DFT results

DFT (r2SCAN) run on ZnTa2O6 (zinc tantalate) (#136), (0 0 1) surface plane, 4.6 Å thick film finished: surface energy γ = 2.88 J m-2
MACE-MPA-0 (machine-learned potential) run on V2MnRu3 (P4/mmm), (101) surface, 11.3 Å film (remark: not the ground state) finished: surface energy γ = 2.59 J m-2
DFT (r2SCAN) run on ZrCo4P2 (P42/mnm), (001) surface, 3.5 Å film (remark: doubtful) finished: surface energy γ = 2.14 J m-2
DFT (r2SCAN) run on HfZrGa2 (I41md), (110) surface, 5.4 Å film finished: surface energy γ = 1.67 J m-2
DFT (PBEsol) run on Fe3 Mn1 Ni3 Pt1(1 1 0) surface (#99), 7.3 Å thick film finished: surface energy γ = 2.47 J m-2
DFT (r2SCAN) run on ordered GeSe0.25Te0.75(0 1 0) surface (#13), 16.5 Å thick film finished: surface energy γ = 0.19 J m-2
hybrid DFT (HSE06) run on LaPdP (P63/mmc), (11-20) surface, 6.3 Å film (remark: doubtful: it includes the strain energy of another functional's geometry) finished: surface energy γ = 1.32 J m-2
PET-OMat-S (machine-learned potential) run on Ga1 Pt1 Si1(1 0 0) surface (#129), 10.3 Å thick film finished: surface energy γ = 0.94 J m-2